DFT results

Task: estimate the TASK result for InAlTe3 [Cc] (remark: doubtful).
Answer: hole effective mass (harmonic mean over directions) 1.099 m_e

Q: What does r²SCAN give for a neutral Cu vacancy in Ta2CuAl5 [P4/mmm] (supercell of 32 atoms)?
A: The electronic DOS in a window of about ±0.4 eV centered on the Fermi energy is 0.519 states/eV per atom.

Q: What does GGA-PBEsol give for an Al-for-Zn substitution in CaMgYZn [F-43m] (1 out of 8)?
A: The electronic DOS in a window of about ±0.4 eV centered on the Fermi energy is 0.730 states/eV per atom.

Q: What does HSE give for a Be-for-Ge substitution (site 2 of 2) in alpha-germanium(IV) nitride (1 out of 12) (remark: doubtful: the moment doesn't fit the electron count, so bands are partly filled on this k-mesh)?
A: The computed largest eigenvalue gap in the neighborhood of the Fermi level is 2.457 eV, the computed gap between the highest occupied and lowest unoccupied levels is 0.000 eV, the net magnetic moment of the simulation cell (spin only) is 1 μ_B and the largest on-site spin moment is 0.565 μ_B.